Computed values

time-dependent r2SCAN predicts that ZrRh (Pnma) has a position of the main maximum of −Im(1/ε) in TD-DFT of 20.2 eV. time-dependent r2SCAN predicts that ZnAl8 (I4/mmm) has a position of the main maximum of −Im(1/ε) in TD-DFT of 15.5 eV. time-dependent r2SCAN predicts that AlAuTi (P6_3/mmc) has a position of the main maximum of −Im(1/ε) in TD-DFT of 18.5 eV. time-dependent r2SCAN gives Mg3Fe3P4O16 (P1) a position of the main maximum of −Im(1/ε) in TD-DFT of 23.4 eV. time-dependent r2SCAN predicts that Al3AgAs2Te2 (P-4m2) has a position of the main maximum of −Im(1/ε) in TD-DFT of 15.2 eV. time-dependent r2SCAN gives chalcopyrite MgSiP2 (I-42d) a position of the main maximum of −Im(1/ε) in TD-DFT of 16.8 eV. time-dependent LDA gives GaMg6Li12 (R-3) a position of the main maximum of −Im(1/ε) in TD-DFT of 9.5 eV. time-dependent r2SCAN gives PtCaGe (Pnma) a position of the main maximum of −Im(1/ε) in TD-DFT of 16.7 eV. time-dependent r2SCAN predicts that Li12Mg6Al (R-3) has a position of the main maximum of −Im(1/ε) in TD-DFT of 9.4 eV. time-dependent r2SCAN gives FeSc2C2 (C2/m) a position of the main maximum of −Im(1/ε) in TD-DFT of 19.3 eV. time-dependent LDA predicts that VRaS3 (Cmc2_1) has a position of the main maximum of −Im(1/ε) in TD-DFT of 22.2 eV.